Calculated properties

B trapped at a vacancy of Sc in Al3Sc [Pm-3m] (B next to 4 Al and 1 Sc, including the vacancy's formation, B taken from B2H6 with release of H2, removed Sc referred to the pure element) was studied in r2SCAN meta-GGA (remark: not checked against measurements; a site further from the vacancy may bind it more), where its dissolution energy neglecting zero-point vibrations equals 4.16 eV and its ZPE-corrected solution energy equals 3.81 eV. Within PBEsol on r²SCAN geometries, an extra Na atom in amorphous Ti42Si8N50 (relaxed from the largest voids, mean over sites) (remark: not checked against measurements; a learned potential made the glass) is found to have a formation energy in the Na-rich limit (bulk Na reference) of -0.41 eV. Within PBEsol on r²SCAN geometries, an extra Zn atom in amorphous Ta2O5 (charge +2, Fermi level at mid-gap, mean over cells' lowest sites) (remark: not checked against measurements; a learned potential made the glass) is found to have a formation energy in the Zn-rich limit (bulk Zn reference) of -1.47 eV and a formation energy with μ_Zn set to the energy of an isolated Zn atom of -3.05 eV. One Kr atom in phosphosilicate glass with one P to eight Si (modelled as Si32P4O74) (at one cell's lowest site, centred 3.02 Å from the nearest atom of the undisturbed glass, closest contact Kr to O 3.21 Å) was studied in r²SCAN+rVV10 (remark: not checked against measurements; the glass is a bond-switching model), where its insertion energy (from the gas phase, negative when bound) equals -0.23 eV and its zero-point vibrational energy (ZPVE) correction to the solution energy equals 0.01 eV. Within RPBE on r²SCAN geometries, interstitial Mn in Ta2N [P-31m] (remark: not checked against measurements; it pushes an atom of N off its site) is found to have a Mn defect formation energy (reference: elemental bulk Mn) of 5.17 eV. One Ar atom in Si4O5N2 glass (most stable site in a single supercell, center 2.71 Å from the nearest unperturbed host atom, shortest guest–host distance d(Ar–O) = 2.85 Å) was studied in PBE0-D3(BJ) on r²SCAN+rVV10 geometries (remark: not checked against measurements; a learned potential made the glass), where its insertion energy (from the gas phase, negative when bound) equals 0.04 eV. One HF molecule in OSG (SiCOH) with one methyl group per three Si atoms (modeled as Si30C10O55H30) (most stable site in a single supercell, center 2.34 Å from the nearest unperturbed host atom, shortest guest–host distance d(H–O) = 1.63 Å) was studied in r²SCAN on r²SCAN+rVV10 geometries (remark: not checked against measurements; the glass is a bond-switching model), where its insertion energy (from the gas phase, negative when bound) equals -0.47 eV. Within optB86b-vdW on r²SCAN geometries, interstitial Na in NiSi [Pnma] (remark: not checked against measurements; it pushes an atom of Ni off its site) is found to have a Na defect formation energy (reference: elemental bulk Na) of 3.88 eV. Within r2SCAN meta-GGA, Sn_Zr in zirconium nitride [Fm-3m, #225] (element-rich limits at μi = μi(pure element) or where a vacancy formation energy reaches zero, other compounds neglected) (remark: not checked against measurements) is found to have a solution energy of Sn under Zr-rich conditions, relative to bulk Sn of 5.95 eV and a solution energy of Sn under N-rich conditions, relative to bulk Sn of 3.73 eV. Within RPBE on r²SCAN geometries, an extra Rh atom in amorphous Ru80P20 (relaxed from the largest voids, mean over sites) (remark: not checked against measurements; a learned potential made the glass) is found to have a formation energy in the Rh-rich limit (bulk Rh reference) of 0.44 eV. Within r²SCAN on r²SCAN+rVV10 geometries, one Cl2 molecule in hydrogen-free silicon oxycarbide glass with 9 atomic percent carbon (simulated as Si42C10O64) (most stable site in a single supercell, center 3.19 Å from the nearest unperturbed host atom, shortest guest–host distance d(Cl–O) = 3.22 Å) (remark: not checked against measurements; the glass is a bond-switching model; for the intact gas, which may also react with the glass) is found to have an insertion energy (from the gas phase, negative when bound) of -0.19 eV. Within r²SCAN on rescaled RPBE geometries, N_i in cobalt [P63/mmc, #194] (FM, lowest-energy site, N coordinated by 6 Co, relative to N2 gas) (remark: the same calculation in RPBE missed its lab check on heats of solution; this functional tends to overestimate metals' moments) is found to have a dissolution energy neglecting zero-point vibrations of 0.73 eV and an E_sol incl. RPBE ZPE of 0.76 eV. Within HSE06 on r²SCAN geometries, an interstitial K atom in hydrogenated amorphous carbon (a-C:H) containing 36 at.% H (net charge 0, mean of per-cell minimum-energy sites) (remark: not checked against measurements; the glass is a bond-switching model; the glass settled further in some cells; charge or spin leaves the guest in some cells) is found to have a formation energy with μ_K set to the energy of an isolated K atom of -0.33 eV. One N2 molecule in Si3N4 glass (min.-energy site, 1 cell, d(center–nearest atom) = 2.52 Å in pristine glass, min. contact d(N···N) = 2.39 Å) was studied in rev-vdW-DF2 on r²SCAN+rVV10 geometries (remark: not checked against measurements; a learned potential made the glass; for the intact gas, which may also react with the glass), where its insertion energy (from the gas phase, negative when bound) equals 1.23 eV. One H2 molecule in Ta2O5 glass (most stable site in a single supercell, center 2.66 Å from the nearest unperturbed host atom, shortest guest–host distance d(H–O) = 2.41 Å) was studied in PBE0-D3(BJ) on r²SCAN+rVV10 geometries (remark: not checked against measurements; a learned potential made the glass), where its insertion energy (from the gas phase, negative when bound) equals -0.17 eV. Co on Hf's site in Hf [P63/mmc] was studied in optB86b-vdW on r²SCAN geometries (remark: not checked against measurements), where its Co defect formation energy (reference: elemental bulk Co) equals 0.81 eV.